Calculated properties

Calculations on C10H8N2 in P21/c, #14 with r2SCAN+D3(BJ) yield an electron effective mass m* of 4.40 m_e.

Calculations on Mg3Al2S6 in R3 with PBEsol yield an electron effective mass m* of 0.30 m_e.

With rev-vdW-DF2, we obtain for Ga5Al3Se7S in P3m1 (+4.5% shear strain between [11-20] and [0001]) an electron effective mass m* of 0.20 m_e.

With PBEsol, we obtain for KTl3I4 in Cmmm, #65 (remark: doubtful) an electron effective mass m* of 0.29 m_e.

With PBEsol, we obtain for RbAlSe2O8 in P-3m1, #164 an electron effective mass m* of 0.49 m_e.

With HSE06, we obtain for PbGeTeO6 in P312 an electron effective mass m* of 0.40 m_e.

With r2SCAN, we obtain for CrRhF6 in P-31c, #163 (remark: doubtful) an electron effective mass m* of 2.10 m_e.

Calculations on PbHfS3 in R3c (-2.4% biaxial strain in the (0001) plane) with LDA yield an electron effective mass m* of 0.36 m_e.

Calculations on Si4H8N2S2 in C2/c, #15 (biaxial ε_∥ = -2%, (100) plane) with LDA yield an electron effective mass m* of 1.02 m_e.

With mTASK, we obtain for ThSeF2 in Pmmn (on the lattice of ThSF2) (remark: doubtful) an electron effective mass m* of 2.35 m_e.

With HSE06, we obtain for Li2NbVTe4 in P-6m2 an electron effective mass m* of 0.58 m_e.

Calculations on ordered Ga0.75Al0.25Te0.25Se0.75 in P3m1, #156 (pressurized to 2 GPa) with rev-vdW-DF2 yield an electron effective mass m* of 0.38 m_e.

Calculations on PdS2Br6 in P-1, #2 with rev-vdW-DF2 (remark: doubtful) yield an electron effective mass m* of 1.50 m_e.

Calculations on K5AgO2Te in P4/mmm with PBEsol (remark: doubtful) yield an electron effective mass m* of 0.55 m_e.

With vdW-DF2, we obtain for SiC2N4 in Pn-3m, #224 an electron effective mass m* of 0.82 m_e.

With PBEsol, we obtain for NaBr in P63/mmc (at 3 GPa) an electron effective mass m* of 0.36 m_e.

Calculations on HgAlSbSe in R3m, #160 with HLE17 yield an electron effective mass m* of 0.07 m_e.

With PBEsol, we obtain for AgBC4N4 in P-43m, #215 (uniaxial [001] strain of -1.6%) an electron effective mass m* of 2.78 m_e.

Calculations on a two-dimensional crystal of AgP2BiSe6 with LDA yield an electron effective mass m* of 0.16 m_e.

With PBEsol, we obtain for AgNaIn2Se4 in I-42m, #121 an electron effective mass m* of 0.08 m_e.

With TASK, we obtain for cinnabar-type HgSe (+3.6% shear, axes [11-20] and [1-100]) an electron effective mass m* of 0.45 m_e. In experiments on unstrained HgSe (F-43m), the electron mass is 0.03 m_e (density-of-states).

With r2SCAN, we obtain for ordered Ba0.5Sr0.5TlI3 in R3, #146 (uniaxial [0001] strain of +1.5%) an electron effective mass m* of 1.05 m_e.

Calculations on Ca2LaNaSe4 in Cmmm, #65 (using the Ca2LaAgSe4 cell parameters) with r2SCAN yield an electron effective mass m* of 0.47 m_e.

With r2SCAN, we obtain for BaSbH in P1, #1 (biaxial ε_∥ = -3%, (010) plane) (remark: doubtful) an electron effective mass m* of 0.16 m_e.